* Ga4Te3SSe2 [Cm]: WC (remark: doubtful: the cell and its end members may not have kept one structure) mixing enthalpy with respect to I41md Ga2S2Se and I41md Ga2Te2Se 4.012 meV per atom